Relaxed structures from a DFT study of the reaction Rh(EtCp)(cod)* + O* → Rh(cyclo[CH2CH2CHCHCH2CHCHCH])(EtCp)* + OH* on Rh(111) precovered with 7.6 O per nm²

They can include metastable forms and reference structures, such as a clean host or a free molecule. Learned potentials proposed many of the starting structures, and made any amorphous part.

A slab (O12Rh100), relaxed in rev-vdW-DF2 with the first 50 atoms held:
112
Lattice="13.4753 0 0 -6.7377 11.67 0 0 0 27.5" pbc="T T F"
Rh 0 1.556 6
Rh 2.695 1.556 6
Rh 5.39 1.556 6
Rh 8.085 1.556 6
Rh 10.78 1.556 6
Rh -1.347 3.89 6
Rh 1.348 3.89 6
Rh 4.043 3.89 6
Rh 6.738 3.89 6
Rh 9.433 3.89 6
Rh -2.695 6.224 6
Rh 0 6.224 6
Rh 2.695 6.224 6
Rh 5.39 6.224 6
Rh 8.085 6.224 6
Rh -4.043 8.558 6
Rh -1.347 8.558 6
Rh 1.348 8.558 6
Rh 4.043 8.558 6
Rh 6.738 8.558 6
Rh -5.39 10.892 6
Rh -2.695 10.892 6
Rh 0 10.892 6
Rh 2.695 10.892 6
Rh 5.39 10.892 6
Rh 1.348 0.778 8.2
Rh 4.043 0.778 8.2
Rh 6.738 0.778 8.2
Rh 9.433 0.778 8.2
Rh 12.128 0.778 8.2
Rh 0 3.112 8.2
Rh 2.695 3.112 8.2
Rh 5.39 3.112 8.2
Rh 8.085 3.112 8.2
Rh 10.78 3.112 8.2
Rh -1.347 5.446 8.2
Rh 1.348 5.446 8.2
Rh 4.043 5.446 8.2
Rh 6.738 5.446 8.2
Rh 9.433 5.446 8.2
Rh -2.695 7.78 8.2
Rh 0 7.78 8.2
Rh 2.695 7.78 8.2
Rh 5.39 7.78 8.2
Rh 8.085 7.78 8.2
Rh -4.043 10.114 8.2
Rh -1.347 10.114 8.2
Rh 1.348 10.114 8.2
Rh 4.043 10.114 8.2
Rh 6.738 10.114 8.2
Rh 5.382 0.005 10.339
Rh -2.688 4.665 10.313
Rh 2.699 4.675 10.35
Rh 1.351 7.005 10.349
Rh 2.69 0.006 10.393
Rh -1.34 2.337 10.377
Rh 1.341 2.344 10.369
Rh 4.044 2.319 10.366
Rh 9.431 2.33 10.374
Rh 6.738 2.352 10.357
Rh 0.002 4.676 10.404
Rh 5.377 4.675 10.372
Rh 8.097 4.677 10.363
Rh -1.346 7.002 10.406
Rh 4.041 7.005 10.383
Rh 6.729 7.008 10.375
Rh 9.436 6.991 10.373
Rh -5.383 9.349 10.358
Rh -2.704 9.326 10.381
Rh -0.007 9.349 10.357
Rh 2.683 9.32 10.377
Rh 5.388 9.319 10.382
Rh 1.342 11.665 10.383
Rh 4.042 11.66 10.354
Rh 6.725 11.667 10.363
Rh 10.782 1.547 12.513
Rh 4.081 3.834 12.538
Rh 6.759 3.905 12.543
Rh -0.05 1.587 12.601
Rh 5.432 1.593 12.59
Rh 8.131 1.585 12.568
Rh -1.341 3.841 12.592
Rh 9.443 3.847 12.595
Rh -2.693 6.157 12.582
Rh -4.019 8.515 12.569
Rh 1.296 8.6 12.579
Rh -2.73 10.878 12.577
Rh 2.67 10.882 12.559
Rh 2.768 1.523 12.66
Rh 1.347 3.884 12.68
Rh 0.001 6.232 12.656
Rh 2.712 6.226 12.676
Rh 5.359 6.205 12.691
Rh 8.09 6.191 12.653
Rh -1.419 8.541 12.664
Rh 3.997 8.528 12.69
Rh 6.769 8.543 12.664
Rh -5.365 10.915 12.654
Rh 0.027 10.938 12.7
Rh 5.319 10.906 12.669
O 1.281 0.846 13.835
O 2.816 3.119 13.848
O 10.792 4.614 13.843
O 6.725 10.133 13.832
O 6.783 0.916 13.862
O 6.724 5.336 13.879
O 1.333 5.44 13.885
O 4.041 6.993 13.945
O 0.007 7.83 13.85
O 8.206 7.775 13.865
O 3.909 10.147 13.889
O -1.445 10.163 13.854
